When La4RhAl12 (Im-3m) is calculated with r2SCAN, the volume is 20.8 Å³ per atom.